Computed values

According to the study of doping limits (r2SCAN+rVV10, against HSE06's band edges), cubic Li₂NaSb (Fm3̄m) has an n-type doping limit below the CBM of 0.18 eV and a p-type Fermi-level pinning energy above the valence-band maximum of -0.91 eV.
At the r2SCANh level, orthorhombic Al₁₆Ga₁₆SbAs₃₁ (Fmm2) shows a computed VBM–CBM gap of 1.9 eV.
According to r²SCAN, Ba5CaIr4O18 (P1) has a maximum local magnetic moment of 0.95 Bohr magnetons, a magnetization of 0.00 T and a lowest energy among non-FM spin configurations, referenced to FM of -83 meV per magnetic atom.
According to r²SCAN, the neutral oxygen vacancy in rhombohedral MgSiB₂O₆ (R3̄) (O-rich) has a formation energy E_f of 6.8 eV.
According to r²SCAN, interstitial Br in Gd3Ga5O12 (Ia-3d) (remark: with the framework broken) has an Eb of one added Br atom of -6.21 eV.
According to r²SCAN, a dilute Bi solute in monoclinic Nb6C5 (C2/m) has a solution energy of Bi of 5.71 eV, a dissolution energy of bismuth at saturation of 5.71 eV and a Bi solute misfit volume ΔV of 9.4 Å^3.
At the band alignment in G0W0 (on r2SCAN's bands) level, the zinc-blende GeSi(110) surface shows a G₀W₀ ionization energy (IE) of the lowest-energy facet of 5.63 eV and an electron affinity χ at the G_0W_0 level of 4.38 eV.
According to r2SCAN+U, monoclinic SnMn₁₅O₄F₂₄ (Cm) has a B0 of 103 GPa.
According to DD-r2SCANH with spin-orbit coupling, triclinic La₂Ca₃SrSb₂O₁₂ (P1) has a difference between the lowest direct and fundamental band gaps (E_dir − Eg) in DD-r2SCANH of 0.24 eV.
At the r2SCAN, harmonic level, hexagonal Al₇C₃N₃ (P6₃mc) shows a lowest optical phonon frequency ω_opt(Γ) in r2SCAN (< 0 if imaginary) of 58 1/cm, a frequency of the top phonon branch at Γ at the r2SCAN level, ignoring LO-TO splitting of 862 1/cm, a r2SCAN minimum phonon frequency ω_min over cell-doubling modes (< 0 if imaginary) of 31 1/cm, a wavenumber of the largest imaginary mode at the r²SCAN level (written as negative, 0 if absent) of 0 1/cm, a highest lattice vibrational frequency from the r2SCAN meta-GGA of 905 1/cm and a mean phonon wavenumber at the r²SCAN level of 490 1/cm.
According to r²SCAN, the tetragonal AlNi₆Co(113) surface (P4/mmm) has a surface energy σ of 2.4 J/m^2.
According to HSE06, as a correction to r2SCAN, the monoclinic Sc₂OSe₂(010) surface (C2/m) (remark: about 1.2 eV more on a face of like energy) has an EA (HSE06) of 3.21 eV and a HSE06 ionization potential of the most stable surface of 5.19 eV.
According to r²SCAN, the neutral oxygen vacancy in rhombohedral MoSr₃O₆ (R3̄) (O-rich) has a formation energy E_f of 5.2 eV.
At the HSE level, monoclinic Ca₄GeN₄ (P2₁/c) shows a computed minimum direct band gap of 2.46 eV.
According to HSE, monoclinic Ta₃₂ZnCa₇O₈₈ (C2) has a computed VBM–CBM gap of 5.0 eV.
At the HSE level, rhombohedral CuGePS (R3m) shows a computed minimum direct band gap of 0.70 eV and a computed band gap including spin-orbit coupling of 0.63 eV.